When Na2Ta3O6 [P6322] is calculated with r2SCAN+rVV10, the minimum plasma energy over polarizations is 0.17 eV, the total solar absorptance of a smooth, flat surface is 80 %, the −ε1/ε2 at 633 nm is 0.00, the reflectivity at 633 nm is 16 %, the visible light transmission (VLT) at 10 nm film thickness is 92 % and the reflectance contrast between polarisations at 633 nm is 5 points.
We ran r2SCAN+rVV10 on Ta3O7 [I-4m2] and found that its minimum plasma energy over polarizations is 0.27 eV, its total solar absorptance of a smooth, flat surface is 67 %, its −ε1/ε2 at 633 nm is 0.00 and its reflectivity at 633 nm is 32 %.
We ran r2SCAN+rVV10 on ZnB2N2 [R-3m] and found that its minimum plasma energy over polarizations is 0.93 eV, its total solar absorptance of a smooth, flat surface is 61 %, its −ε1/ε2 at 633 nm is 0.00 and its reflectivity at 633 nm is 8 %.
When monoclinic MoO2 [P21/c] (wavelength: 633, thickness: 200) is calculated with GGA-PBEsol, the minimum plasma energy over polarizations is 2.00 eV, the ωp,mid/ωp,max (principal values) is 0.98, the reflectivity at 633 nm is 39 %, the −ε1/ε2 at 633 nm is 0.07, the lightness L* is 56 and the a* (CIE 1976 L*a*b*) is 17.
We ran r2SCAN meta-GGA on YSeS [P4/nmm] and found that its minimum plasma energy over polarizations is 0.79 eV, its total solar absorptance of a smooth, flat surface is 43 % and its visible light transmission (VLT) at 200 nm film thickness is 10 %.
We ran r2SCAN+rVV10 on Ca2HgN [R-3m] and found that its minimum plasma energy over polarizations is 1.15 eV, its total solar absorptance of a smooth, flat surface is 55 %, its −ε1/ε2 at 1550 nm is 2.64, its reflectivity at 1550 nm is 67 %, its visible light transmission (VLT) at 10 nm film thickness is 53 % and its reflectance contrast between polarisations at 1550 nm is 69 points.
We ran GGA-PBEsol on MgPtSi [F-43m] (wavelength: 633, thickness: 10) and found that its minimum plasma energy over polarizations is 7.47 eV, its ωp,mid/ωp,max (principal values) is 1, its reflectivity at 633 nm is 84 %, its −ε1/ε2 at 633 nm is 2.94, its lightness L* is 89 and its a* (CIE 1976 L*a*b*) is -4.
When Sn3Sb2Te3 [P4/mmm] (wavelength: 633, thickness: 10) is calculated with GGA-PBE, the minimum plasma energy over polarizations is 1.50 eV, the reflectivity at 633 nm is 77 %, the −ε1/ε2 at 633 nm is 0.88, the lightness L* is 91, the a* (CIE 1976 L*a*b*) is 0.00 and the colour coordinate b* is -2.
When CaAuIn [F-43m] (wavelength: 633, thickness: 10) is calculated with GGA-PBE, the minimum plasma energy over polarizations is 4.90 eV, the reflectivity at 633 nm is 63 %, the −ε1/ε2 at 633 nm is 0.79, the lightness L* is 80, the a* (CIE 1976 L*a*b*) is 2 and the colour coordinate b* is 13.
When TiTa2 [I4/mmm] (wavelength: 633, thickness: 10) is calculated with GGA-PBE, the minimum plasma energy over polarizations is 5.34 eV, the reflectivity at 633 nm is 50 %, the −ε1/ε2 at 633 nm is 0.27, the lightness L* is 72, the a* (CIE 1976 L*a*b*) is 5 and the colour coordinate b* is -3.
When K8OF3 [R-3m] is calculated with r2SCAN+rVV10, the minimum plasma energy over polarizations is 0.39 eV, the total solar absorptance of a smooth, flat surface is 51 %, the −ε1/ε2 at 633 nm is 0.00 and the reflectivity at 633 nm is 56 %.
When NaAcBi2Te [P4/nmm] (wavelength: 633, thickness: 10) is calculated with r2SCAN+rVV10, the minimum plasma energy over polarizations is 1.16 eV.
We ran r2SCAN meta-GGA on LiSbTe [F-43m] (wavelength: 250, thickness: 10) and found that its minimum plasma energy over polarizations is 9.99 eV, its lowest plasmon energy is 4.84 eV, its width of the transparency window above the lowest plasmon is 0.06 eV, its reflectivity at 250 nm is 9 %, its −ε1/ε2 at 250 nm is 0.00 and its lightness L* is 99.
We ran GGA-PBEsol on Pt3Ga2Al3Si [Imm2] (wavelength: 532, thickness: 10) and found that its minimum plasma energy over polarizations is 6.25 eV, its reflectivity at 532 nm is 57 %, its −ε1/ε2 at 532 nm is 0.93, its lightness L* is 83, its a* (CIE 1976 L*a*b*) is 5 and its colour coordinate b* is 33.
We ran r2SCAN meta-GGA on TiNbSe3S3 [Pm] (wavelength: 633, thickness: 10) and found that its minimum plasma energy over polarizations is 0.31 eV, its reflectivity at 633 nm is 40 %, its −ε1/ε2 at 633 nm is 0.00, its lightness L* is 68, its a* (CIE 1976 L*a*b*) is 4 and its colour coordinate b* is 1.
We ran r2SCAN meta-GGA on Sr2C7P [P-1] (wavelength: 633, thickness: 10) and found that its minimum plasma energy over polarizations is 0.78 eV, its ωp,mid/ωp,max (principal values) is 0.84, its reflectivity at 633 nm is 13 %, its −ε1/ε2 at 633 nm is 0.00, its lightness L* is 48 and its a* (CIE 1976 L*a*b*) is -1.